Calculated properties

Q: What does r²SCAN give for the (101̄1) surface of NF₃ (P6₃mc)?
A: The surface energy per unit area is 0.0 J m-2.

Q: What does r2SCAN+rVV10 give for TmTe (Fm-3m)?
A: The shear modulus G is 25 GPa and the E is 68 GPa.

Task: estimate the r2SCAN+U result for La₃Ni₂TaO₉ (P2₁/c).
Answer: ρ_calc 7.54 g cm⁻³ and E_hull (compound itself excluded from the hull) 0 meV atom⁻¹

Task: estimate the Boltzmann transport with scattering in proportion to the density of states (r2SCAN's bands fitted to HSE06's, with spin-orbit coupling) result for AgHg₂AlTe₄ (Pc) (temperature: 300, bands: hse06, doping: 19).
Answer: Seebeck coefficient at room temperature and an electron concentration of 10¹⁹ cm⁻³ (scattering rate proportional to the DOS) -22 μV/K and thermoelectric power for 10¹⁹ holes/cm³ at room temperature in the DOS scattering model 111 μV/K

Q: What does r2SCAN+U give for CuPdO₂ (Pmna) (temperature: 300)?
A: The four-phonon contribution to the total scattering rate of heat-carrying phonons at room temperature (BTE, r2SCAN+U) is 11.0 %, the phonon mean free path at 50% cumulative lattice thermal conductivity at room temperature (BTE, r2SCAN+U) is 177.2 nm and the relative increase in r²SCAN+U κ_ph at room temperature with isotope scattering switched off is 6.4 %.

Q: What does anisotropic Eliashberg theory in PBEsol give for Al₃Ti₄N₇ (P3m1)?
A: The critical temperature within the anisotropic Migdal–Eliashberg formalism is 10.6 K.

Task: estimate the r²SCAN result for Mo₆OsGe (Pm3̄).
Answer: ρ_calc 11.42 g cm⁻³, E_hull (compound itself excluded from the hull) 38 meV atom⁻¹, cohesive energy 5.75 eV atom⁻¹ and density of states at the Fermi energy 0.95 per eV per atom

Task: estimate the r2SCAN+U result for Fe2SiO4 (Pnma).
Answer: phonon mean free path at 50% cumulative lattice thermal conductivity at room temperature (BTE, r2SCAN+U) 16.6 nm and four-phonon contribution to the total scattering rate of heat-carrying phonons at room temperature (BTE, r2SCAN+U) 10.0 %